Computed values

a-InGaZnO (In:Ga:Zn = 1:1:4), defect-free by HSE06 on r2SCAN geometries (remark: such values missed their lab check; a learned potential made the glass) -> mean size of the quadrupole coupling C_Q of ⁶⁷Zn (highest of 4 quenched samples) 22.0 MHz, scatter (1σ) of the mean size of the quadrupole coupling C_Q of ⁶⁷Zn (over 4 quenched samples) 1.5 MHz, mean size of the quadrupole coupling C_Q of ⁷¹Ga (mean over 4 quenched samples) 15.7 MHz, mean size of the quadrupole coupling C_Q of ⁷¹Ga (lowest of 4 quenched samples) 14.4 MHz, mean size of the quadrupole coupling C_Q of ⁷¹Ga (highest of 4 quenched samples) 16.3 MHz, scatter (1σ) of the mean size of the quadrupole coupling C_Q of ⁷¹Ga (over 4 quenched samples) 0.9 MHz
Al at the fcc Cu Σ9 (221)[1-10] symmetric tilt GB, substituting for Cu 0.5 Å from the boundary plane, one solute atom per 0.77 nm² by r²SCAN (remark: this method missed its lab check) -> segregation energy from substitutional solution in bulk copper (negative when the solute is bound) 0.08 eV